First-principles data

| Crystal | Symmetry | Case | Method | Result |
|---|---|---|---|---|
| GaP, doped with 10^17.05 cm⁻³ Mg, grown at 475 °C with anion share 0.7 | - | - | VASP (PBEsol with hybrid band edges) | log10 of the hole concentration in cm⁻³ 16.81; acceptor level E_A 0.0392 eV; log₁₀(compensating charge density/cm⁻³) 16.25; supersaturation in energy terms 0.318 eV |
| La2PI2 | P-3m1 | - | vdW-DF-cx | ΔE_f -1.6 eV atom⁻¹ |
| hexagonal CsCdBr3 | - | hydrogen interstitial | the study of a defect (r²SCAN+rVV10, against HSE06's band edges) | formation energy of the defect with the Fermi level at mid-gap, under growth conditions that favour it 2.04 eV |
| Tc2 Th1(0001) surface | No. 194 | a different cut | PBE | specific surface energy 1.8 J/m2 |